Computed values

[ωB97M-V/SMD//B3LYP-D4 with 12 explicit outer waters plus a DLPNO-CCSD(T) correction found without them] [Au(C3H4N2)(H2O)3]³⁺(aq) ⇌ [Au(C3H4N2)(OH)(H2O)2]²⁺(aq) + H⁺(aq), ligand, in any protonation state: imidazole (remark: the same calculation in ωB97M-V/SMD missed its lab check; the method's mean absolute error on like measurements is 1.9 log units): −log₁₀ K_a (T = 25 °C) = -4.6
[HSE06] interstitial O near the interface of Al2O3 on GaN(0001), 2.9 Å into the amorphous Al2O3 from interface 2, the N face, (000-1), of GaN against Al2O3, bonded to 2 Al + 1 O at charge 0, bonded to 4 Al at charge -2 (remark: one site in one model; a metastable level; its depth differs with its charge; this method missed its lab check): E(0/-1) − E_V, with E_V of GaN = 1.27 eV, (0/-1) charge transition level below the CBM of GaN = 1.94 eV, trap energy E_T − E_V for the 0/-1 transition, with respect to the a-Al2O3 valence band = 2.41 eV, separation between the amorphous Al2O3 conduction-band edge and the 0/-1 trap level, E_C − E_t = 3.03 eV, E(-1/-2) − E_V, with E_V of GaN = 0.76 eV, (-1/-2) charge transition level below the CBM of GaN = 2.45 eV
[r2SCAN+rVV10] hydroxylated α-Al2O3(0001) slab bearing 15.3 bridging OH per square nanometer of surface, band of the bend of OH bonded to two Al and Ru (the higher in wavenumber of 2 such; one mode per cell) at the reacting site after the step Ru(dmbd)(CO)3 → Ru(dmbd)(CO)2* + CO (dmbd = 2,3-dimethylbutadiene), cell covering 1.4 square nanometres (remark: such values missed their lab check in r2SCAN+rVV10; the product may have lower forms): harmonic frequency ω = 1137 1/cm, harmonic frequency of the deuterated isotopologue (D replacing H) = 828 1/cm
[harmonic transition-state theory on rev-vdW-DF2] dissociation of adsorbed Si2H6 into 2 adsorbed SiH3 on Ir(111) at an acac precoverage of 3.1 nm⁻², 1.61 nm² cell, acac: acetylacetonate (remark: this method missed its lab check on clean surfaces' barriers; a bond is so stretched that an adsorbate may be little more than its pieces; the layer rearranges into a higher form than its reference, and a lower one may exist; the layer has a lower arrangement that the search missed; the search may have missed a lower arrangement of the layer; the path may rise further; only an estimate, as no saddle converged): log10 of the reverse rate constant in s⁻¹ at 300 °C, per site at unit coverages = -18.7
[HSE06 on r2SCAN geometries] a-In–Ga–Zn–O with cation ratio In:Ga:Zn = 2:1:3, O atom (bonded to 2 In and 2 Ga; 3.21 Å from the defect) at an O vacancy (charge 0; the missing O was bonded to 1 In and 3 Zn; nearest metals In at 1.4 Å, Zn at 1.9 Å, Zn at 2.0 Å, Zn at 2.2 Å and Zn at 3.2 Å) (remark: such values missed their lab check; a learned potential made the glass): ¹⁷O C_Q = -3.62 MHz
[r2SCAN with a full core hole] amorphous oxide of In and Zn in the atomic ratio 1:2, O atom (neighbours Zn at 1.84 Å (which has 3 O), Zn at 1.89 Å (4 O), In at 2.02 Å (5 O); 3.56 Å from the defect) at an O vacancy (charge 0; the missing O was bonded to 1 In and 3 Zn; nearest metals Zn at 1.7 Å, In at 2.4 Å, Zn at 2.4 Å, Zn at 2.7 Å and Zn at 3.0 Å) (remark: such values missed their lab check; a learned potential made the glass): O K-edge absorption onset shift relative to the same atom without the defect = 0.04 eV, O K-edge absorption centroid shift relative to the same atom without the defect = 0.04 eV
[rev-vdW-DF2] elementary step CH3CH2OH* → CH3CH2O* + H* on Cl-covered Ru(0001) with 5.9 preadsorbed Cl atoms per nm², 1.02 nm² of surface per periodic cell (remark: not checked against measurements): reaction energy with each species adsorbed separately = 0.03 eV
[r2SCAN+rVV10] α-cristobalite SiO2(101) with a single-silanol density of 4.9 nm⁻², band of the Si-O stretch of OH bonded to Hf and Si (one mode per cell) at the reacting site after the step Hf-O-H* + InMe3 → Hf-O-InMe2* + CH4 (earlier: HfCl4 binds at O-H and loses Cl as HCl, then H2O replaces the grafted group's Cl with OH, releasing HCl (three times)), cell covering 1.6 square nanometres (remark: such values missed their lab check in r2SCAN+rVV10; the product may have lower forms): harmonic frequency ω = 861 1/cm, harmonic frequency of the deuterated isotopologue (D replacing H) = 866 1/cm
[PBEsol on HSE06 geometries] monoclinic hafnium(IV) oxide (P21/c, No. 14), defect pair of Hf-site Sr and Hf-site Nb (SrHf–NbHf), charge -2, spin 1/2, about C1 symmetry, nucleus: Nb with 7 O at 1.93 to 2.32 Å, part of the defect and with the most spin (remark: transition-metal guests' couplings missed their lab check; much of the isotropic part may be the PAW potential's error; the PAW potential put a test molecule's isotropic part far off; the orbital term is left out, and may be large): A_iso(⁹³Nb) = -145 MHz
[HISS] diamond cubic elemental silicon (Fd-3m, No. 227), defect pair of a substitutional Te impurity and a substitutional In impurity (TeSi–InSi), total magnetic moment 0 μB for q = +1 and 1 μB for q = 0 (remark: depends on the cell's size; from an extrapolated curve; such barriers missed their lab check, and real ones can be far lower): classical electron capture barrier at charge +1 from the configuration coordinate diagram = 0.03 eV
[r²SCAN] amorphous oxide of In and Ga in the atomic ratio 1:2, O atom (neighbours Ga at 1.81 Å (which has 4 O), Ga at 1.95 Å (5 O), In at 2.22 Å (6 O); 2.66 Å from the defect) at an O vacancy (charge 0; the missing O was bonded to 1 In and 3 Ga; nearest metals Ga at 1.6 Å, Ga at 1.7 Å, Ga at 2.3 Å, In at 2.7 Å and Ga at 3.2 Å) (remark: such values missed their lab check; a learned potential made the glass; the sign means little, as η is near 1): ¹⁷O C_Q = -4.15 MHz, η_Q = 0.88
[HISS] interstitial oxygen near the interface between amorphous Al2O3 and the underlying amorphous InGa3Zn2O8, interface 1, 3.6 Å into a-Al2O3, charge +1: bonded to 1 Al + 1 O, charge -2: bonded to 4 Al, E_F at VBM of a-InGa3Zn2O8, against gas-phase O2 molecules (remark: one site in one model; not checked against measurements): formation energy of the +1 charge state = -0.47 eV, formation energy of the 0 charge state = 1.05 eV, formation energy of the -1 charge state = 3.91 eV, formation energy of the -2 charge state = 6.52 eV
[RPBE on r2SCAN geometries] tetragonal niobium trialuminide (I4/mmm, No. 139), Pd diffusion by exchange with a vacancy, substituting for Al, as a complex with a vacant Al site (remark: the same calculation in r2SCAN missed its lab check): E_a for diffusion at constant c_v = 2.03 eV
[r2SCAN with semicore states] a-In–Ga–Zn–O with cation ratio In:Ga:Zn = 2:3:1, Ga atom (bonded to 4 O at 1.82 to 1.89 Å), pristine, quenched model 6 (remark: such values missed their lab check; a learned potential made the glass): ⁷¹Ga NMR quadrupolar coupling parameter C_Q = 10.1 MHz
[r²SCAN] interstitial H in non-crystalline Sn-Zn oxide of metal ratio Sn:Zn = 1:2, 154-atom supercell, sample 1 (remark: a learned potential made the glass; the activation energy is too high, to judge by measurements on In-Ga-Zn oxides): effective long-range hopping barrier with the deepest site as energy zero, charge +1 = 1.19 eV
[rev-vdW-DF2] AbA CaC AcA-stacked MoS2/WS2/MoS2 heterotrilayer (bottom layer first), anion positions in capital letters, lowest plane first, strained to remove the lattice mismatch (remark: not checked against measurements; this method probably binds layers somewhat too strongly): interlayer binding energy E_b per interface = 22.61 meV/Å²
[HSE06 on r2SCAN geometries] amorphous oxide of In and Ga in the atomic ratio 2:1, In atom (bonded to 6 O; 3.40 Å from the defect) at interstitial H (charge -1; as H on metal; nearest metals Ga at 1.5 Å, In at 2.5 Å, Ga at 2.6 Å, Ga at 3.1 Å and In at 3.4 Å) (remark: such values missed their lab check, which had only other elements; a learned potential made the glass; usually not the lowest form at this charge; includes a lasting rearrangement of the glass; the sign means little, as η is near 1): ¹¹⁵In nuclear quadrupole coupling constant (C_Q) = 245 MHz
[HISS] monoclinic gallium sesquioxide, defect pair of an O vacancy and Ga-site Al (VO–AlGa), 3 Ga around the O site (mean 1.91 Å) and 6 O around the Ga site (mean 2.00 Å), M = 0 μ_B for charge +2, 1 μ_B for charge +1, charge +2 in its metastable form (remark: one charge is never the lowest (negative U); the pair isn't bound at some charges; one vibration describes it poorly; from an extrapolated curve; such values missed their lab check): HR factor, q = +1, starting at the q = +2 geometry = 82
[HSE06 on r2SCAN geometries] Fd-3m diamond containing 1.4×10²¹ cm⁻³ of substitutional As (0.781% of all C sites), neutral dopants arranged periodically, fixed undoped r2SCAN cell, without spin-orbit interaction (remark: not checked against measurements): number of free electrons per dopant atom = 1, calculated band gap E_g of the undoped host = 5.295 eV
[r²SCAN] Sn on W's site in amorphous Ni55W45, mean over sites (remark: not checked against measurements; a learned potential made the glass; only 1 site gave a value; sites were chosen for an easy hop of the host's atom): E_bind to an adjacent W vacancy (> 0 for attraction) = 0.69 eV, ΔE‡ for the hop into a neighboring W vacancy = 0.20 eV
[r²SCAN] ceria (ceric oxide) (Fm-3m, No. 225), Ce-site Cd (CdCe) (remark: this charge state isn't settled): minimum Cd–O interatomic distance in charge state +3 = 2.17 Å, off-centre displacement of the Cd atom at charge +3 = 0.44 Å, minimum Cd–O interatomic distance in charge state +1 = 2.21 Å, off-centre displacement of the Cd atom at charge +1 = 0.46 Å, minimum Cd–O interatomic distance in charge state 0 = 2.25 Å, off-centre displacement of the Cd atom at charge 0 = 0.32 Å
[binary-encounter-Bethe (BEB) theory on G0W0 levels//ωB97X-D3(BJ)] gaseous Sn(NEtMe)4, name: tetrakis(ethylmethylamido)tin (remark: not checked against measurements): k_iz (Maxwellian, T_e = 2 eV) = 1.9e-15 m³/s, k_iz (Maxwellian, T_e = 3 eV) = 1.3e-14 m³/s, k_iz (Maxwellian, T_e = 5 eV) = 7.4e-14 m³/s, k_iz (Maxwellian, T_e = 10 eV) = 3.6e-13 m³/s
[rev-vdW-DF2] elementary step CH3CH2CHC* → CH3CHCHC* + H* on the Si-terminated (210) surface of HfSi (cell with b < c < a): stretched C-H bond length in the TS geometry (bond breaking) = 1.63 Å, imaginary frequency of the transition state (magnitude, rigid slab) = 860 1/cm, Q_ads^TS (Bader, net) = -1.72 e, ZPE(TS) − ZPE(reactant state) = -0.13 eV
[LC-ωPBE-D3(BJ)/SMD//B3LYP-D4 with no outer waters] [Zr(OH)2(H2O)6]²⁺ + C2H4O2 = [Zr(C2H3O2)(OH)(H2O)5]²⁺ + 2 H2O (aqueous), ligand, in any protonation state: acetate (remark: not checked against measurements, and ωB97M-V/SMD's mean absolute error on binding constants is 9.3 log units): base-10 logarithm of the equilibrium constant at 25 °C = 5.8
[LAK on r2SCAN geometries] amorphous Ga-Zn oxide (Ga:Zn = 2:1), O atom (bonded to 3 Ga at 1.84 to 1.90 Å), defect-free, quenched sample 7 (remark: such values missed their lab check; a learned potential made the glass): ¹⁷O C_Q = 4.67 MHz
[a mean-field microkinetic model on RPBE//rev-vdW-DF2 (worse than guessing on published processes)] Mo thermal ALD on Mo(111) with MoO2Cl2 as the precursor and H2 as the co-reactant, doses: 10 Pa for 2 s then 100 Pa for 10 s, with 5 s purges (remark: this model missed its lab check; a real surface may go on oxidising; no growth of Mo, with solid MoO2 favoured; that may be false, as this functional puts deposition too far uphill): net areal density of Mo atoms added per cycle at 200 °C = 0.013 atoms/nm²
[PBEsol ΔSCF on r2SCAN+rVV10 geometries] clean (100) facet of the cubic polymorph of TaN (distorted structure), F atom (bonded to C; F-C 1.42 Å; one of 3 alike) of intact adsorbed hexafluorobutadiene, surface concentration Γ = 0.65 nm⁻² (remark: not checked against measurements; the thin slab distorts; the surface is metastable, as it has a lower form; the slab is probably too thin, so it may be 0.4 eV off; at best metastable, as a reacted form is lower): E_B(F 1s) plus adsorbate-free surface work function, minus E_B of F bonded to C in gaseous C4F6 (F–C 1.31 Å) = -4.97 eV
[r2SCAN+rVV10] polar Pca2₁ phase of Hf0.75Zr0.25O2 with 12.5 cat.% Sc and compensating vacancies on 3.12% of O sites, unstressed, disorder represented by a single Hf21Zr7Sc4O62 quasirandom cell: mean BEC of Sc = 3.93 e, mean BEC of Hf = 5.16 e, mean BEC of Zr = 5.29 e, mean BEC of O = -2.60 e
[PBE0-D3(BJ)/SMD//B3LYP-D4] F⁻-induced Si–Ge bond scission in the SiGe model cluster SiH2(GeH3)-GeH3 in water, with 6 extra explicit water molecules and 1 M etchant, via an associative route (remark: this method missed its lab check; no saddle was found, so a constrained structure stands in for it): Gibbs energy of the Si–Ge cleavage transition state (TS2) at 25 °C measured from the reactants at infinite separation = 81.0 kJ mol⁻¹, free-energy change at 25 °C on going from the isolated reactants to the third transition state (formation of the Si-O bond) = 80.8 kJ mol⁻¹
[r2SCAN ΔSCF on r2SCAN+rVV10 geometries] bare AlN(10-10), C atom (in C2H5; bonded to 3 H and C) of reacted GaEt3 (split into C4H10Ga (on Al and N) and C2H5 (on Al)), coverage 1.08 per nm² (remark: not checked against measurements; other products may be lower): C 1s XPS chemical shift vs. C bonded to 3 H and one C in gaseous TEGa = -1.00 eV, initial-state part of the C 1s shift (relative to C bonded to 3 H and C in gaseous GaEt3) = 0.42 eV, core-hole screening (final-state) term of the C 1s binding energy shift w.r.t. C with 3 H and one C neighbors in gas-phase TEGa = -1.42 eV
[LAK on r2SCAN geometries] Mo-doped MgZnO2 (Pmc2₁), 6.25% Mo_Zn, 1.3×10²¹ cm⁻³, ordered alloy, periodic array of neutral dopants, at the undoped r2SCAN lattice, site symmetry 1, no spin-orbit coupling (remark: not checked against measurements; another form is close in energy, and other methods may prefer it; its carriers are neither clearly free nor bound): calculated average energy above E_V of the second-lowest majority-spin defect band in the gap = 2.66 eV, calculated second-lowest majority-spin gap impurity band minimum relative to the VBM = 2.43 eV, calculated E_top − E_VBM of the second-lowest majority-spin impurity band in the gap = 2.70 eV, occupancy of the second-lowest majority-spin band of impurity states in the forbidden gap = 100 %, second-lowest majority-spin in-gap impurity-band weight on Mo = 56 %, weight of the second-lowest majority-spin in-gap impurity band on the atoms neighboring Mo = 20 %
[r2SCAN on HSE06 geometries] 4H-carborundum, defect pair of a C self-interstitial and Si-site Sc (C_i–Sc_Si), 4H polytype, charge 0, spin 1/2, on the quasi-cubic site of Si, about Cs symmetry, nucleus: C with 4 Si at 1.86 to 1.91 Å, 3.49 Å from the atom with the most spin: spin-up minus spin-down electron count in the atom's Voronoi cell = 0.015 electrons